{"compound": "orthorhombic ordered Cd0.5Hg0.25Zn0.25Te", "space_group": "Pmm2, orthorhombic", "method": "DFT-LDA", "mean electron effective mass [m_e]": 0.03}
{"compound": "trigonal TiSiC2", "space_group": "P3m1, trigonal", "system": "-2% [0001] uniaxial strain", "method": "r²SCAN", "calculated band gap [eV]": 1.25}
{"compound": "Cs2RbKClF3", "space_group": "Pm", "method": "GGA-PBEsol", "remark": "doubtful", "hole mass (harmonic mean over directions) [m_e]": 2.690}
{"compound": "triclinic Cd2SnPbPAs3", "space_group": "P1, triclinic", "method": "DFT-LDA", "remark": "without LO-TO splitting", "highest zone-center phonon frequency [cm-1]": 313}